The (100) surface of Ba2YO3F (P4/nmm) (8.7 Å film) was studied in r2SCAN+D3(BJ), where its ionization potential equals 3.9 eV.

In(i)^{0} in InGa5Al2N8 (P-42m) (32-atom cell, from the pure elements) was studied in LDA (remark: doubtful: it includes the strain energy of another functional's geometry), where its defect formation energy equals 9.2 eV.

Within SevenNet-l3i5 (machine-learned potential), Al(In)^{0} (site 4 of 5) in In5AlN6 (P3m1) (36-atom cell, from the pure elements) is found to have a defect formation energy of -2.8 eV.

Within PBEsol, BaFe2H6 (P6/mmm) is found to have a transverse speed of sound in a polycrystal of 2.802 km/s and an elastic Debye temperature of 433.5 K.

Within PBEsol, LuSeH (P-6m2) is found to have a shear modulus (Hill average) of 76.23 GPa, a Young's modulus (Hill average) of 180.4 GPa, an elastic constant C11 of 192.6 GPa, an elastic constant C12 of 51.77 GPa, an elastic constant C13 of 40.77 GPa and an elastic constant C33 of 202.2 GPa.

Within v2-sregTM, a film with its surfaces parallel to the (100) planes of ordered Sc0.2In0.8N (about 7 Å thick ({310} on the underlying cubic axes), with Y for the outermost In) is found to have an ionization potential of 3.4 eV.

the (010) Ga2SeTe2 surface (Cc) (14.0 Å film) was studied in HSE06, where its surface energy equals 0.4 J/m².

Within HISS, AgCoF4 (P2/m) is found to have a computed gap between filled and empty levels of 2.599 eV and a largest spin moment on one atom of 3.299 μB.

Within PBEsol, MgAlB4 (P6/mmm) is found to have a density of states within about 0.4 eV of the Fermi level of 0.121 states/eV per atom.

Within HSE06, Si substituting for Ga in Ti6Ga2C (Fm-3m) (1 in 8) (remark: doubtful) is found to have a net spin moment of the cell of 8.36 μB.

Within r2SCAN+rVV10, V(S)^{0} (next to 2 Ag, 1 Cr and 2 Ti) in AgCrTiS4 (P2) (28-atom cell) is found to have a net spin moment of the cell of 12 μB and a largest spin moment on one atom of 2.966 μB.

Within r2SCAN, V(Au)^{0} in ZrAuAl2 (P4/mmm) (32-atom cell) is found to have a mean outward shift of the defect site's first shell of neighbours of -0.014 Å and a largest shift of a host atom of 0.075 Å.